First-principles data

At the r2SCAN level, RhCuCo4Ti2 [#123] (under 2.5 GPa pressure) (remark: doubtful) shows a magnetic moment per atom of 0.46 μB/atom.
At the PBEsol+SOC level, C12H11Cl3CoN6 [#2] shows a magnetic moment per atom of 0.09 μB/atom.
According to BEEF-vdW, tetragonal RuSrO3 [#140] has a magnetic moment per atom of 0.40 μB/atom. When RuSrO3 (orthorhombic) is measured, the saturation moment per atom is 0.28 μB (low temperature).
At the HSE06 level, ReO3-type FeF3 [#221] (moments alternating up-down-up-down) shows a magnetic moment per atom of 0.00 μB/atom.